## Mg3TiRh4 in P4/mmm, neutral Ti on the Mg site (site 2 of 3), 32-atom host supercell
HISS results
D(E) averaged from about 0.4 eV below to about 0.4 eV above E_F: 0.264 states/eV per atom

## YCoRhB2C in I-4m2
GGA-PBEsol results
remark: doubtful: the average over energy may be far from the value at the Fermi level itself, and can even change the other way
D(E) averaged from about 0.4 eV below to about 0.4 eV above E_F: 0.642 states/eV per atom

## post-perovskite CaIrO3, Ga substituting for Ir, 1 out of 6
HSE12s results
D(E) averaged from about 0.4 eV below to about 0.4 eV above E_F: 0.188 states/eV per atom

## YPt2Al3 in P-3m1, neutral N interstitial, 54-atom host supercell
r2SCAN+D3(BJ) results
D(E) averaged from about 0.4 eV below to about 0.4 eV above E_F: 0.328 states/eV per atom

## PtPd6Ag in P4/mmm
HSE results
D(E) averaged from about 0.4 eV below to about 0.4 eV above E_F: 1.091 states/eV per atom

## Ti5Ge3O in P6_3/mcm, neutral missing Ge atom, 36-atom host supercell
HSE results
remark: doubtful: the average over energy may be far from the value at the Fermi level itself, and can even change the other way
D(E) averaged from about 0.4 eV below to about 0.4 eV above E_F: 0.437 states/eV per atom

## BaRh3Ge2 in P6/mmm
optB88-vdW results
D(E) averaged from about 0.4 eV below to about 0.4 eV above E_F: 0.408 states/eV per atom

## Ag3In in I4/mmm
HSEsol results
remark: doubtful: the k-mesh, or the interpolation on it, may be too coarse
D(E) averaged from about 0.4 eV below to about 0.4 eV above E_F: 0.261 states/eV per atom

## V3Mo3Si2 in R32
HSE results
D(E) averaged from about 0.4 eV below to about 0.4 eV above E_F: 0.320 states/eV per atom

## Ag7Al3 in P-1
HSE results
D(E) averaged from about 0.4 eV below to about 0.4 eV above E_F: 0.226 states/eV per atom

## BaCa3Rh8In4 in R-3m
r²SCAN results
D(E) averaged from about 0.4 eV below to about 0.4 eV above E_F: 0.714 states/eV per atom
enthalpy of mixing ΔH_mix from the R-3m end members BaRh2In and CaRh2In: 9.258 meV per atom

## antiperovskite Sc3InN in Pm-3m, P substituting for N, 1 in 8
optB88-vdW results
D(E) averaged from about 0.4 eV below to about 0.4 eV above E_F: 0.491 states/eV per atom